DFT results

When rhombohedral TlAgNa<sub>2</sub>Cl<sub>6</sub> (R3) is calculated with r²SCAN, the electron effective mass m* is 0.60 m_0.

We ran HSE on Cd3Mg2STe4 (R3m) and found that its electron effective mass m* is 0.17 m_0.

When trigonal Zn<sub>7</sub>HgSe<sub>8</sub> (P3m1) is calculated with r²SCAN (remark: doubtful), the c-axis lattice thermal conductivity at 300 K is 0.906 W/m·K.

When orthorhombic HgCd<sub>2</sub>SeTe<sub>2</sub> (Imm2) is calculated with LDA, the cell volume per atom is 31 Å³/atom.

We ran MS0 on Y4RuCo (I422) and found that its cell volume per atom is 24 Å³/atom.

When cubic BiPtS (P2<sub>1</sub>3) is calculated with SCAN, the E<sub>form</sub> is -0.4 eV per atom.

Experimentally, MgSnO3 (phase not stated) has an optical gap of 3.38 eV (film, direct allowed, spray-deposited from 1:1 Mg:Sn solution, annealed at 500 C, Tauc plot). When MgSnO3 (Cmcm) is calculated with HSE, the theoretical band-gap energy is 3.8 eV.

We ran GGA-PBEsol on triclinic In<sub>2</sub>P<sub>2</sub>S<sub>2</sub>Te<sub>5</sub>Se (P1) (uniaxial strain ∥ [010]: +1%) and found that its lowest zone-center optical phonon frequency (negative if imaginary) is 26.18 cm-1.

When monoclinic Ga<sub>4</sub>NP<sub>2</sub>As (Cm) (+2.4% equibiaxial strain in (001), other strain components zero) is calculated with r²SCAN, the mean nearest-neighbour distance is 2.204 Å, the smallest first-neighbour distance of phosphorus is 2.322 Å and the longest P bond length in the first coordination shell is 2.428 Å.

When cubic Ni<sub>4</sub>AgW (F-43m) is calculated with EAM (force field), the cell volume per atom is 13 Å³/atom.

When CaCdSi (Cmcm) is calculated with SG4, the cell volume per atom is 22 Å³/atom.

We ran HSE on orthorhombic Hf<sub>4</sub>N (Cmmm) (same cell size and shape as Ti<sub>4</sub>N) and found that its mean density of states in a window of roughly ±0.2 eV centred on E<sub>F</sub> is 0.297 states/eV per atom.

We ran r²SCAN on MgLaSc2Pt2 (C2/m) and found that its cell volume per atom is 22 Å³/atom.

We ran HSE03 on TiHfPtSe6 (P312) and found that its theoretical direct gap E<sub>g</sub>,dir is 1.049 eV.

When monoclinic AlScN<sub>2</sub> (P2/m) is calculated with r²SCAN, the bulk modulus B<sub>0</sub> is 231 GPa.

We ran r²SCAN on tetragonal In<sub>2</sub>Zn<sub>2</sub>Lu<sub>3</sub>Y (P-4m2) and found that its E<sub>form</sub> is -0.5 eV per atom.